N5 Sc4 Y1 (I4/m, no. 87) by MACE-MPA-0 (machine-learned potential) => mean atomic volume 12.2 A^3/atom
ordered Ga0.25Al0.75P0.5Sb0.5 (Amm2, no. 38), -2% [001] uniaxial strain by r²SCAN => CBM effective mass 0.19 m_0
ordered CdSe0.125S0.375Te0.5 (Pm, no. 6), under 2 GPa pressure by PET-MAD-S 1.6 (machine-learned potential) => mean atomic volume 29.2 A^3/atom
Al1 Ga1 Np1 (P6/mmm, no. 191), ordered P6/mmm structure with 20% unlike-atom pairs by HSE => calculated energy band gap 0.00 eV
HfRhIn5 (P4/mmm), at 2 GPa by TPSS => DOS near E_F (about ±0.2 eV) 0.413 states/eV per atom
GaAl3BSb5 (R3m) by PET-MAD-S 1.6 (machine-learned potential) => K_0 55 GPa
Au4Ga3Sb (I4/mmm) by GGA-PBEsol => mean atomic volume 19.8 A^3/atom
ordered Al1.5Ga0.5Se3 (Cm, no. 8), under biaxial strain of +1.5% in the (001) plane by HSE => mean atomic volume 28.7 A^3/atom
Fe1 Ge2 Mn1 (Cmmm, no. 65) by BEEF-vdW => net spin moment 0.17 μB/atom
Mg1 Zn1 Zr1 (P4/nmm, no. 129), strained +3% in shear between [100] and [001] by r2SCAN+D3(BJ)-ATM => calculated energy band gap 0.00 eV
Mo4 Nb1 W1 (Cmmm, no. 65) by HSE => mean atomic volume 15.8 A^3/atom
Ba2 F1 Li1 O2 (R-3m, no. 166) by GGA-PBEsol (remark: without LO-TO splitting) => ω_max(Γ) 797 cm-1
Ni3 Sb2 (Ibam, no. 72), under biaxial strain of -1% in the (001) plane by r2SCAN+SOC => DOS near E_F (about ±0.2 eV) 0.461 states/eV per atom
ordered Zr0.5Ti0.5PdSi (R3m, no. 160) by r2SCAN-L => optical absorption threshold at 10 per micron 1.510 eV, reflectance at 589 nm 58.84 %, n at 589 nm 5.225, imaginary refractive index (589 nm) 3.468, n at 193 nm 1.287, imaginary refractive index (193 nm) 2.649
Ag2 Bi1 In3 (Fmm2, no. 42) by GGA-PBEsol => lattice constant a 5.650 Å, lattice parameter b 9.910 Å, c-axis lattice parameter 9.835 Å, crystallographic density D_x 9.278 g cm⁻³, mean NN distance 2.925 Å
Ga2AlTe4 (P1) by PET-OMat-S (machine-learned potential) => mean atomic volume 33.7 A^3/atom
Co1 Pt7 (Fm-3m, no. 225), under biaxial strain of -2% in the (001) plane by r2SCAN+SOC (remark: doubtful) => net spin moment 0.52 μB/atom
Fe1 Ni5 Pd2 (I4/mmm, no. 139), under 1.5 GPa pressure by DFT-LDA => DOS near E_F (about ±0.2 eV) 0.923 states/eV per atom, spin polarisation near the Fermi level -53.79 %, maximum local spin moment 2.717 μB
Ba1 Bi1 O6 Pt1 (P312, no. 149) by rSCAN => calculated energy band gap 0.00 eV
Br5 K3 Tl2 (I4/mmm, no. 139) by GGA-PBEsol => CBM effective mass 0.37 m_0
Ni8 Si1 (I4/mmm, no. 139) by HSEsol => calculated energy band gap 0.00 eV
Al1 Nb1 O4 (P21212, no. 18), under biaxial strain of -1% in the (100) plane by evGW0@r2SCAN => calculated energy band gap 4.15 eV
Bi1 Sb1 Sc2 Ti2 (Cmcm, no. 63) by HSE (remark: doubtful: it includes the strain energy of another functional's geometry) => formation energy from the elements -0.64 eV/atom
As2 In3 P1 (Pm, no. 6), ordered Pm structure with 44% unlike-atom pairs by PET-OMat-S (machine-learned potential) => formation energy from the elements -0.23 eV/atom